First-principles data

| compound | space group | system | method | remark | result |
|---|---|---|---|---|---|
| Ba₂PtCu | #160 | - | r2SCAN | - | bulk elastic modulus 19 GPa |
| RbTiBr₃ | #194 | -0.8% biaxial strain in the (11-20) plane | PBEsol | doubtful | spin polarisation near the Fermi level 75.59 % |
| NbPt₆Ga | #123 | - | HSE06 | - | V/N 15.2 A^3/atom |
| Au₂Ag₃NiIn₂ | #38 | on the lattice of Au2Cu3NiIn2 | MS-B86bl | - | calculated Eg 0.00 eV |
| Ba3CaGe2O8 | P-3m1 | - | HSE06 | - | calculated Eg 6.02 eV |
| RhMn₃Ag₂ | #38 | - | PET-OMat-S (machine-learned potential) | not the ground state; without LO-TO splitting | ω_max(Γ) 210 cm-1 |
| UGeSe | #139 | - | HISS | - | magnetic moment 0.81 μ_B/atom |
| ZrVW | #74 | +2.4% uniaxial strain along [001], other dimensions held | PBEsol | - | mean density of states in a window of roughly ±0.2 eV centred on EF 1.214 states/eV per atom; total energy per atom referenced to zero strain 7.090 meV per atom; σ (uniaxial, tension positive) 5.606 GPa |
| Cs₂InBiBr₆ | #225 | +2% biaxial strain in the (001) plane | B3LYP | - | calculated minimum direct band gap 2.035 eV |
| rubidium hydroselenide | #11 | - | BEEF-vdW | - | calculated Eg 2.63 eV |
| Mn2GeI6 | P-31m | - | LDA | - | highest spin moment of any atom 4.150 Bohr magnetons; magnetocrystalline anisotropy energy (MAE, easy axis positive) 0.005 meV per atom; MAE per unit volume (positive for easy-axis anisotropy) 0.027 MJ/m³; orbital magnetic moment of the most magnetic element 0.043 Bohr magnetons |
| Nb₅MoSn₂ | #115 | -3% biaxial strain in the (001) plane | PBEsol | - | V/N 17.1 A^3/atom |